Simulation summary

Sr2AlNbO6 (Fm-3m) / r2SCAN / atomic volume: 12 Å³/atom
ordered ZnS0.25Te0.75 (I-42m) / r2SCAN+D4+SOC / atomic volume: 26 Å³/atom
TaZr3C4 (Pm-3m) / WC / atomic volume: 12 Å³/atom
SrAl2TiO6 (R-3) / r2SCAN / atomic volume: 13 Å³/atom